formula  symmetry  functional  remark  result
Pnnm FeAs2(010) on Fd-3m Si(111), fit 4  -  r²SCAN+rVV10  -  minimum atom–atom distance between film and substrate 2.38 Å
Zn₂SnS₄  I4̄  r2SCAN  -  crystallographic density D_x 4.00 g/cm^3; E_hull (compound itself excluded from the hull) 45 meV/atom; cohesive energy E_c 3.30 eV atom⁻¹
B1 NdTe (100)/cubic Y₂Ti₂O₇ (100) interface  -  r²SCAN+rVV10  this method failed a lab check: work of separation  work of separation W_sep 1.03 J m-2
C2/c LiTa3O8(110) on P-4m2 AlInAs2(100) [zincblende (110)]  -  r²SCAN+rVV10  -  work of separation W_sep 0.770 J m-2; minimum atom–atom distance between film and substrate 1.81 Å; dipole potential step across the interface 0.567 eV